{"formula": "BiSbTe5", "sg": "Cm", "case": "-1% uniaxial strain along [010]", "xc": "rVV10", "computed band gap [eV]": 0.3}
{"formula": "InGaSe2I2", "sg": "Cm", "case": "+1.5% biaxial strain in the (010) plane, other dimensions held", "xc": "HISS", "computed band gap [eV]": 2.5}
{"formula": "trigonal HfOSn", "sg": "P3m1, #156", "xc": "DFT (LDA)", "computed band gap [eV]": 0.0}
{"formula": "orthorhombic AlPd2", "sg": "Cmc21, #36", "xc": "DFT-r2SCAN", "computed band gap [eV]": 0.0}
{"formula": "triclinic SSe3TiZr", "sg": "P1, #1", "xc": "HSE06+D3(BJ)", "computed band gap [eV]": 0.8}
{"formula": "tetragonal NbSi2Ti2", "sg": "P4/mbm, #127", "case": "uniaxial strain ∥ [110]: +3%, transverse dimensions constant", "xc": "DFT-HSE06", "computed band gap [eV]": 0.0}
{"formula": "Ag2ZnSiS4", "sg": "Pc", "case": "+3% biaxial strain in the (010) plane", "xc": "DFT-HSE06", "computed band gap [eV]": 2.7, "experimental value": "unstrained Ag2ZnSiS4 (monoclinic, Pc): band gap 3.28 eV (direct)"}
{"formula": "Al6PAs5", "sg": "P-4m2", "case": "at 3 GPa", "xc": "M06-2X", "computed band gap [eV]": 4.0}
{"formula": "tetragonal CGeSi2", "sg": "I-42d, #122", "case": "(001)-plane biaxial strain: -1.5%", "xc": "TASK", "computed band gap [eV]": 1.1}
{"formula": "tetragonal GaTaW2", "sg": "P4/mmm, #123", "case": "with the lattice vectors of TaV2Ga", "xc": "DFT-r2SCAN", "computed band gap [eV]": 0.0}
{"formula": "rhombohedral GeInSbTe4", "sg": "R3m, #160", "case": "(0001)-plane biaxial strain: -2%", "xc": "HSEsol+SOC", "remark": "doubtful: the gap is so narrow that the bands may be crossed or inverted", "computed band gap [eV]": 0.0}
{"formula": "Ga4P3As", "sg": "P3m1", "xc": "N12-SX", "computed band gap [eV]": 2.0, "experimental value": "GaP0.75As0.25 (alloy, F-43m): band gap 2.12 eV (300 K, indirect, single-crystal epitaxial film, optical measurement)"}
{"formula": "orthorhombic Co4NbTa4W2Zr", "sg": "Amm2, #38", "case": "+1.5% biaxial strain in (001), no Poisson relaxation", "xc": "DFT (LDA)", "computed band gap [eV]": 0.0}
{"formula": "orthorhombic Mo2NiRh", "sg": "Pmm2, #25", "xc": "AM05", "computed band gap [eV]": 0.0}
{"formula": "hexagonal AgGaSc", "sg": "P-6m2, #187", "xc": "HISS", "computed band gap [eV]": 0.0}
{"formula": "trigonal GeTe2Y3", "sg": "P-3m1, #164", "xc": "DFT-HSE06", "computed band gap [eV]": 0.0}
{"formula": "monoclinic Bi2SSb2SeTe4", "sg": "Cm, #8", "case": "uniaxial [001] strain of -2%", "xc": "optB86b-vdW", "computed band gap [eV]": 0.5}
{"formula": "monoclinic Br4Cl2Cs5Rb", "sg": "C2/m, #12", "xc": "r²SCAN+D3(BJ)", "computed band gap [eV]": 5.0}
{"formula": "tetragonal FePPt", "sg": "P4/nmm, #129", "xc": "DFT (LDA)", "computed band gap [eV]": 0.0}
{"formula": "monoclinic diyttrium triselenide", "sg": "C2/m, #12", "case": "(001)-plane biaxial strain: -1.5%", "xc": "EV93", "computed band gap [eV]": 1.5}
{"formula": "rhombohedral AsIn5PSb3", "sg": "R3m, #160", "xc": "DFT-HSE06", "computed band gap [eV]": 0.0}
{"formula": "tetragonal LiTi2", "sg": "I4/mmm, #139", "xc": "DFT (LDA)", "computed band gap [eV]": 0.0}
{"formula": "rhombohedral CaGeIn4O8", "sg": "R3m, #160", "xc": "rMS-RPBEl", "computed band gap [eV]": 1.1}
{"formula": "Li2MgCd", "sg": "Fm-3m", "xc": "DFT-HSE06", "computed band gap [eV]": 0.0}